With HISS, we obtain for a (001) slab of tetragonal Mo6W (#139) (d_slab = 11.0 Å) a near-Fermi-level density of states (DOS, window half-width ≈ 0.2 eV) of 0.670 states/eV per atom. With HSE06, we obtain for a neutral Rh vacancy defect in tetragonal NiRh2ScB (#123) (30-atom cell, μ_i = μ_i(pure element)) (remark: doubtful: it includes the strain energy of another functional's geometry) a formation energy E_f of 2.6 eV. Calculations on a (100) slab of tetragonal Au2RhSc (#139) (d_slab = 3.9 Å) with SevenNet-0 (machine-learned potential) yield a γ_surf of 1.2 J m-2. Calculations on a C substitutional on B in tetragonal Ir4Sc2Mg2B (#139) (substituted fraction x = 1/4) with HSE06 yield a substitutional energy of 1.7 eV. With PBEsol, we obtain for Sb substituting for Cr in CrGaAl2 (I4/mmm) (1 in 8) a near-Fermi-level density of states (DOS, window half-width ≈ 0.4 eV) of 0.413 states/eV per atom, a spin polarisation of the electronic states near the Fermi level of 3.06 %, a total magnetic moment per cell of 2.003 μB and a maximum local spin moment of 2.140 μB. With HSE06, we obtain for the (110) surface of Ta8Nb3 (C2/m) (8.9 Å film) a near-Fermi-level density of states (DOS, window half-width ≈ 0.2 eV) of 0.870 states/eV per atom. With PBEsol, we obtain for a neutral Al-on-C antisite (next to 6 Ti) in Ti3WAl2C2 (P3m1) (32-atom cell, from the pure elements) a formation energy E_f of 6.3 eV. Calculations on a neutral Pd vacancy (6-fold site) in Sr3Pd7In2 (C2/m) (36-atom cell, from the pure elements) with HSE06 (remark: doubtful: it includes the strain energy of another functional's geometry) yield a formation energy E_f of 1.9 eV. With r²SCAN+SOC, we obtain for a Sn substitutional on P in hexagonal AuBaP (#194) (12.5% Sn doping) a near-Fermi-level density of states (DOS, window half-width ≈ 0.4 eV) of 0.191 states/eV per atom. Calculations on the (110) surface of RhNiZn2 (Fm-3m) (4.1 Å film) with r2SCAN yield a γ_surf of 1.7 J m-2. With HSE12, we obtain for a (100) slab of tetragonal PbTe3 (#129) (d_slab = 13.4 Å) (remark: doubtful) a work function of 4.6 eV. With r2SCAN, we obtain for a neutral Co antisite on the Ir site in tetragonal Co2RhIr (#119) (36-atom simulation cell) a near-Fermi-level density of states (DOS, window half-width ≈ 0.4 eV) of 1.107 states/eV per atom, a spin polarisation of the electronic states near the Fermi level of -27.10 %, a total magnetic moment per cell of 47.03 μB and a maximum local spin moment of 2.139 μB.